Simulation summary

With PET-OMat-S (machine-learned potential), we obtain for CuZn2La2 (C2/m) a bulk modulus B0 of 50 GPa.

Calculations on β-GaAgO2 ((100)-plane biaxial strain: +1%) with HSE06 hybrid DFT yield an energy at which optical absorption first reaches 10 per micrometre of 3.621 eV, a reflectance at 589 nm of 15.52 %, an index of refraction at 589 nm of 2.283, an extinction coefficient κ (λ = 589 nm) of 0.177, an index of refraction at 193 nm of 1.999 and an extinction coefficient κ (λ = 193 nm) of 0.571.